First-principles data

1. amorphous Ga-Zn mixed oxide with a molar Ga-to-Zn ratio of 1:5, hydroxyl's O at interstitial H (charge +1): LAK on r2SCAN geometries (remark: such values missed their lab check; a learned potential made the glass; some sites include a lasting rearrangement of the glass) mean magnitude of the ¹⁷O quadrupolar coupling constant C_Q over 8 sites 6.10 MHz, min abs(C_Q) of ¹⁷O over 8 sites 4.61 MHz, largest absolute ¹⁷O quadrupole coupling constant C_Q among 8 sites 6.97 MHz, site-to-site variation in the absolute ¹⁷O quadrupole coupling constant C_Q (1σ, 8 sites) 0.96 MHz
2. amorphous Ga-Zn mixed oxide with a molar Ga-to-Zn ratio of 5:1, O atom (of those within 4 Å) whose 1s level changes most at an O vacancy holding one H (charge -1; with two electrons trapped on metals): LAK on r2SCAN geometries (remark: such values missed their lab check; a learned potential made the glass; most sites are probably less stable than at charge +1) mean magnitude of the ¹⁷O quadrupolar coupling constant C_Q over 6 sites 4.25 MHz, min abs(C_Q) of ¹⁷O over 6 sites 2.12 MHz, largest absolute ¹⁷O quadrupole coupling constant C_Q among 6 sites 5.44 MHz, site-to-site variation in the absolute ¹⁷O quadrupole coupling constant C_Q (1σ, 6 sites) 1.19 MHz
3. amorphous In-Ga-Zn oxide (In:Ga:Zn = 10:1:1), hydroxyl's O at interstitial H (charge -1; with two electrons trapped on metals): r2SCAN (remark: such values missed their lab check; a learned potential made the glass; most sites may ionize in a larger cell; some sites aren't minima in HSE06; most sites include a lasting rearrangement of the glass; most sites are probably less stable than at charge +1) size of the quadrupole coupling C_Q of ¹⁷O (mean over the 7 sites where it's bonded to 3 In) 5.59 MHz
4. low-density a-InGaZnO₄ model with ρ = 4.75 g·cm⁻³, O atom (of those within 4 Å) whose 1s level changes most at interstitial H (charge -1): HSE06 on r2SCAN geometries (remark: such values missed their lab check; a learned potential made the glass; some sites aren't minima in HSE06; some sites include a lasting rearrangement of the glass; most sites probably have a lower form) mean abs(C_Q) of ¹⁷O bonded to 2 In and 2 Ga (3 sites) 2.92 MHz, size of the quadrupole coupling C_Q of ¹⁷O (mean over the 3 sites where it's bonded to 2 In, 1 Ga and 1 Zn) 3.22 MHz, mean abs(C_Q) of ¹⁷O bonded to 2 In and 1 Zn (4 sites) 4.57 MHz, size of the quadrupole coupling C_Q of ¹⁷O (mean over the 7 sites where it's bonded to 1 In, 1 Ga and 1 Zn) 4.65 MHz
5. a-In–Ga–Zn–O with cation ratio In:Ga:Zn = 1:2:1, O atom (of those within 4 Å) whose 1s level changes most at an O vacancy (charge 0): r2SCAN (remark: such values missed their lab check; a learned potential made the glass; some sites include a lasting rearrangement of the glass) mean magnitude of the ¹⁷O quadrupolar coupling constant C_Q over 16 sites 4.83 MHz, min abs(C_Q) of ¹⁷O over 16 sites 2.44 MHz, largest absolute ¹⁷O quadrupole coupling constant C_Q among 16 sites 6.24 MHz, site-to-site variation in the absolute ¹⁷O quadrupole coupling constant C_Q (1σ, 16 sites) 1.26 MHz, mean abs(C_Q) of ¹⁷O bonded to 2 Ga and 1 Zn (4 sites) 5.59 MHz, size of the quadrupole coupling C_Q of ¹⁷O (mean over the 4 sites where it's bonded to 1 In, 1 Ga and 1 Zn) 4.70 MHz
6. a-In–Ga–Zn–O with cation ratio In:Ga:Zn = 5:1:6, O atom (of those within 4 Å) whose 1s level changes most at an O vacancy (charge +2): HSE06 on r2SCAN geometries (remark: such values missed their lab check; a learned potential made the glass; some sites aren't minima in HSE06; some sites include a lasting rearrangement of the glass) mean magnitude of the ¹⁷O quadrupolar coupling constant C_Q over 16 sites 3.73 MHz, min abs(C_Q) of ¹⁷O over 16 sites 1.14 MHz, largest absolute ¹⁷O quadrupole coupling constant C_Q among 16 sites 5.99 MHz, site-to-site variation in the absolute ¹⁷O quadrupole coupling constant C_Q (1σ, 16 sites) 1.47 MHz
7. amorphous In-Ga-Zn oxide (In:Ga:Zn = 5:1:3), hydroxyl's O at interstitial H (charge +1): r2SCAN (remark: such values missed their lab check; a learned potential made the glass; some sites aren't minima in HSE06; some sites include a lasting rearrangement of the glass) mean magnitude of the ¹⁷O quadrupolar coupling constant C_Q over 16 sites 5.09 MHz, min abs(C_Q) of ¹⁷O over 16 sites 3.75 MHz, largest absolute ¹⁷O quadrupole coupling constant C_Q among 16 sites 7.13 MHz, site-to-site variation in the absolute ¹⁷O quadrupole coupling constant C_Q (1σ, 16 sites) 1.12 MHz, mean abs(C_Q) of ¹⁷O bonded to 2 In and 1 Zn (6 sites) 5.29 MHz, size of the quadrupole coupling C_Q of ¹⁷O (mean over the 5 sites where it's bonded to 3 In) 4.84 MHz
8. a-In–Ga–Zn–O with cation ratio In:Ga:Zn = 1:1:2, hydroxyl's O at interstitial H (charge -1; with two electrons trapped on metals): r2SCAN (remark: such values missed their lab check; a learned potential made the glass; some sites may ionize in a larger cell; some sites aren't minima in HSE06; most sites include a lasting rearrangement of the glass; most sites are probably less stable than at charge +1) mean magnitude of the ¹⁷O quadrupolar coupling constant C_Q over 21 sites 5.54 MHz, min abs(C_Q) of ¹⁷O over 21 sites 2.83 MHz, largest absolute ¹⁷O quadrupole coupling constant C_Q among 21 sites 7.17 MHz, site-to-site variation in the absolute ¹⁷O quadrupole coupling constant C_Q (1σ, 21 sites) 1.08 MHz, size of the quadrupole coupling C_Q of ¹⁷O (mean over the 4 sites where it's bonded to 1 In, 1 Ga and 1 Zn) 5.01 MHz, mean abs(C_Q) of ¹⁷O bonded to 1 In and 2 Zn (9 sites) 5.55 MHz
9. amorphous In-Zn mixed oxide with a molar In-to-Zn ratio of 1:3, O atom (of those within 4 Å) whose 1s level changes most at an O vacancy holding one H (charge -1; with two electrons trapped on metals): r2SCAN (remark: such values missed their lab check; a learned potential made the glass; most sites may ionize in a larger cell; some sites include a lasting rearrangement of the glass; most sites are probably less stable than at charge +1) mean magnitude of the ¹⁷O quadrupolar coupling constant C_Q over 9 sites 3.25 MHz, min abs(C_Q) of ¹⁷O over 9 sites 1.77 MHz, largest absolute ¹⁷O quadrupole coupling constant C_Q among 9 sites 5.91 MHz, site-to-site variation in the absolute ¹⁷O quadrupole coupling constant C_Q (1σ, 9 sites) 1.55 MHz
10. amorphous Ga-Zn mixed oxide with a molar Ga-to-Zn ratio of 1:1, O atom (of those within 4 Å) whose 1s level changes most at an O vacancy holding one H (charge +1): r2SCAN (remark: such values missed their lab check; a learned potential made the glass; some sites include a lasting rearrangement of the glass) mean magnitude of the ¹⁷O quadrupolar coupling constant C_Q over 6 sites 4.20 MHz, min abs(C_Q) of ¹⁷O over 6 sites 2.62 MHz, largest absolute ¹⁷O quadrupole coupling constant C_Q among 6 sites 5.77 MHz, site-to-site variation in the absolute ¹⁷O quadrupole coupling constant C_Q (1σ, 6 sites) 1.28 MHz
11. a-In–Ga–Zn–O with cation ratio In:Ga:Zn = 2:1:3, O atom (of those within 4 Å) whose 1s level changes most at an O vacancy holding one H (charge -1; with two electrons trapped on metals): r2SCAN (remark: such values missed their lab check; a learned potential made the glass; some sites may ionize in a larger cell; some sites include a lasting rearrangement of the glass; most sites are probably less stable than at charge +1) mean magnitude of the ¹⁷O quadrupolar coupling constant C_Q over 6 sites 3.55 MHz, min abs(C_Q) of ¹⁷O over 6 sites 2.20 MHz, largest absolute ¹⁷O quadrupole coupling constant C_Q among 6 sites 5.05 MHz, site-to-site variation in the absolute ¹⁷O quadrupole coupling constant C_Q (1σ, 6 sites) 1.17 MHz
12. a-In–Ga–Zn–O with cation ratio In:Ga:Zn = 4:1:1, O atom (of those within 4 Å) whose 1s level changes most at an O vacancy holding two H (charge 0): HSE06 on r2SCAN geometries (remark: such values missed their lab check; a learned potential made the glass; some sites include a lasting rearrangement of the glass) mean magnitude of the ¹⁷O quadrupolar coupling constant C_Q over 4 sites 3.98 MHz, min abs(C_Q) of ¹⁷O over 4 sites 2.90 MHz, largest absolute ¹⁷O quadrupole coupling constant C_Q among 4 sites 4.74 MHz, site-to-site variation in the absolute ¹⁷O quadrupole coupling constant C_Q (1σ, 4 sites) 0.86 MHz